monoclinic Gd$_{2}$MoO$_{6}$ was studied in r2SCAN+U, where its volume equals 13.2 Å³ per atom.
Within r2SCAN+rVV10, Sb$_{4}$Te$_{2}$S (R-3m) is found to have a volume of 30.5 Å³ per atom.
Within HSE06, Tl$_{2}$ZrGe$_{3}$O$_{9}$ (P6$_{3}$/m) is found to have a volume of 15.9 Å³ per atom.
Within r2SCAN+rVV10, Zr4GeTe5 (C2/m) is found to have a volume of 27.4 Å³ per atom.
Within r2SCAN+rVV10, Ra4SnSiS8 (Pmc21) is found to have a volume of 28.9 Å³ per atom.
Within B3LYP, CuMg$_{26}$Se$_{27}$ (Fm-3m) is found to have a volume of 21.0 Å³ per atom.
Within r2SCAN+rVV10, K$_{2}$Pb$_{2}$Te$_{3}$ (I2$_{1}$3) is found to have a volume of 35.4 Å³ per atom.
Y5Si2Te2 (Cmce) was studied in r²SCAN, where its volume equals 25.9 Å³ per atom.